Computed values

alpha-aluminum fluoride (No. 167), N<sub>F</sub> center | DD-RSH-CAM | zero phonon line (electron capture at charge +1) 9.60 eV | relaxation energy (electron capture at charge +1) 3.48 eV | mean phonon energy (electron capture at charge +1) 58 meV | lower bound on the Huang Rhys factor (electron capture at charge +1) 60.0 | classical barrier to nonradiative capture (electron capture at charge +1) 2.68 eV | emission peak if radiative (electron capture at charge +1) 6.12 eV
wurtzite AlN, Bi-for-Al substitution | DD-RSH-CAM | zero phonon line (hole capture at charge 0) 3.34 eV | relaxation energy (hole capture at charge 0) 0.73 eV | mean phonon energy (hole capture at charge 0) 70 meV | lower bound on the Huang Rhys factor (hole capture at charge 0) 10.4 | classical barrier to nonradiative capture (hole capture at charge 0) 2.31 eV | emission peak if radiative (hole capture at charge 0) 2.60 eV
ferroelectric LiNbO3 (R3c), interstitial Cr | HSE06 hybrid DFT (remark: a lower state may be missing; the guest may have taken a host atom's site; this method missed its lab check on levels) | zero phonon line (electron capture at charge +4) 3.75 eV | relaxation energy (electron capture at charge +4) 1.12 eV | mean phonon energy (electron capture at charge +4) 76 meV | lower bound on the Huang Rhys factor (electron capture at charge +4) 14.8 | classical barrier to nonradiative capture (electron capture at charge +4) 1.53 eV | emission peak if radiative (electron capture at charge +4) 2.62 eV
B4C (Cm), As on C's site, on the 2a site with 6 B neighbours at a mean 1.74 Å | r2SCAN with HSE06 band edges (remark: this method missed its lab check on levels) | zero phonon line (hole capture at charge -1) 3.07 eV | relaxation energy (hole capture at charge -1) 0.70 eV | mean phonon energy (hole capture at charge -1) 65 meV | classical barrier to nonradiative capture (hole capture at charge -1) 2.01 eV | emission width at 300 K (hole capture at charge -1) 0.54 eV
c-silicon, Ta<sub>Si</sub> center | HSE06 hybrid DFT | zero phonon line (hole capture at charge -1) 0.83 eV | relaxation energy (hole capture at charge -1) 0.09 eV | mean phonon energy (hole capture at charge -1) 37 meV | lower bound on the Huang Rhys factor (hole capture at charge -1) 2.3 | classical barrier to nonradiative capture (hole capture at charge -1) 1.59 eV | emission peak if radiative (hole capture at charge -1) 0.74 eV
zinc-blende GeSi (F-43m), Co on Ge's site | r2SCAN with HSE06 band edges (remark: this method missed its lab check on levels) | zero phonon line (hole capture at charge -1) 0.68 eV | relaxation energy (hole capture at charge -1) 0.31 eV | mean phonon energy (hole capture at charge -1) 24 meV | lower bound on the Huang Rhys factor (hole capture at charge -1) 12.8 | classical barrier to nonradiative capture (hole capture at charge -1) 0.11 eV | emission width at 300 K (hole capture at charge -1) 0.31 eV
zinc-blende GaSb (F-43m), Zr on Ga's site | HSE06 hybrid DFT (remark: an unsure finite-size correction; this method missed its lab check on levels) | zero phonon line (electron capture at charge +1) 0.53 eV | relaxation energy (electron capture at charge +1) 0.06 eV | emission peak if radiative (electron capture at charge +1) 0.47 eV | emission width at 300 K (electron capture at charge +1) 0.13 eV
carbon (No. 227), N<sub>i</sub> center | DD-RSH-CAM (remark: a lower state may be missing; this method missed its lab check on levels) | zero phonon line (hole capture at charge -1) 4.13 eV | relaxation energy (hole capture at charge -1) 0.04 eV | emission peak if radiative (hole capture at charge -1) 4.09 eV | emission width at 300 K (hole capture at charge -1) 0.11 eV
hexagonal lanthanum oxide, Mo<sub>i</sub> center | r2SCAN with HSE06 band edges (remark: a lower state may be missing; a charge may not be stable) | zero phonon line (hole capture at charge +1) 3.02 eV | relaxation energy (hole capture at charge +1) 1.04 eV | mean phonon energy (hole capture at charge +1) 40 meV | lower bound on the Huang Rhys factor (hole capture at charge +1) 26.1 | classical barrier to nonradiative capture (hole capture at charge +1) 0.95 eV | emission width at 300 K (hole capture at charge +1) 0.59 eV
polar orthorhombic zirconia, N<sub>i</sub> center | r2SCAN with HSE06 band edges (remark: a lower state may be missing) | zero phonon line (electron capture at charge 0) 2.77 eV | relaxation energy (electron capture at charge 0) 1.07 eV | mean phonon energy (electron capture at charge 0) 86 meV | lower bound on the Huang Rhys factor (electron capture at charge 0) 12.5 | classical barrier to nonradiative capture (electron capture at charge 0) 0.67 eV | emission width at 300 K (electron capture at charge 0) 0.74 eV
zincite (zinc oxide), Co<sub>i</sub> center | HSE06 hybrid DFT (remark: a lower state may be missing; this method missed its lab check on levels) | zero phonon line (hole capture at charge +1) 2.36 eV | relaxation energy (hole capture at charge +1) 1.66 eV
boron nitride (No. 216), Hf<sub>B</sub> center | HSE06 hybrid DFT (remark: this method missed its lab check on levels) | zero phonon line (hole capture at charge 0) 5.11 eV | relaxation energy (hole capture at charge 0) 0.59 eV | mean phonon energy (hole capture at charge 0) 101 meV | classical barrier to nonradiative capture (hole capture at charge 0) 8.61 eV | emission peak if radiative (hole capture at charge 0) 4.52 eV | emission width at 300 K (hole capture at charge 0) 0.59 eV
B-tantalum pentoxide (No. 15), H<sub>i</sub> center | DD-RSH-CAM (remark: a lower state may be missing; a charge may not be stable; not checked against measurements) | zero phonon line (hole capture at charge 0) 5.02 eV | relaxation energy (hole capture at charge 0) 0.85 eV | mean phonon energy (hole capture at charge 0) 93 meV | lower bound on the Huang Rhys factor (hole capture at charge 0) 9.2 | classical barrier to nonradiative capture (hole capture at charge 0) 5.08 eV | emission peak if radiative (hole capture at charge 0) 4.17 eV
α-silicon nitride, Fe<sub>i</sub> center | HSE06 hybrid DFT (remark: a lower state may be missing; this method missed its lab check on levels) | zero phonon line (electron capture at charge +2) 4.17 eV | relaxation energy (electron capture at charge +2) 0.66 eV | mean phonon energy (electron capture at charge +2) 79 meV | classical barrier to nonradiative capture (electron capture at charge +2) 4.62 eV | emission peak if radiative (electron capture at charge +2) 3.50 eV | emission width at 300 K (electron capture at charge +2) 0.56 eV
zinc-blende aluminum antimonide, Si<sub>Al</sub> center | HSE06 hybrid DFT (remark: a charge may not be stable; this method missed its lab check on levels) | zero phonon line (hole capture at charge 0) 1.42 eV | relaxation energy (hole capture at charge 0) 0.15 eV | mean phonon energy (hole capture at charge 0) 30 meV | lower bound on the Huang Rhys factor (hole capture at charge 0) 5.0 | classical barrier to nonradiative capture (hole capture at charge 0) 2.73 eV | emission peak if radiative (hole capture at charge 0) 1.28 eV
α-quartz GeO2 (P3121), interstitial Na | DD-RSH-CAM (remark: a lower state may be missing; this method missed its lab check on levels) | zero phonon line (hole capture at charge 0) 8.18 eV | relaxation energy (hole capture at charge 0) 2.31 eV | mean phonon energy (hole capture at charge 0) 63 meV | lower bound on the Huang Rhys factor (hole capture at charge 0) 36.6 | classical barrier to nonradiative capture (hole capture at charge 0) 3.74 eV | emission peak if radiative (hole capture at charge 0) 5.87 eV